First-principles data

ScCo2 (Fd-3m, cubic); optB86b-vdW; net moment 0.04 μB/atom
La2FeCoO6 (R-3, rhombohedral), -2.25% uniaxial strain along [0001], other dimensions held; B3PW91; net moment 0.50 μB/atom